Simulation summary

DFT (r2SCAN) run on rhombohedral Al2O3 in #167, corundum-type structure, in compression along [0001], other stresses relaxed finished: length of the most stretched Al–O bond at 0% compressive strain = 1.855 Å, length of the most stretched Al–O bond at 0.8% compressive strain = 1.853 Å, length of the most stretched Al–O bond at 2% compressive strain = 1.850 Å, length of the most stretched Al–O bond at 4% compressive strain = 1.846 Å, length of the most stretched Al–O bond at 6% compressive strain = 1.842 Å, length of the most stretched Al–O bond at 8% compressive strain = 1.839 Å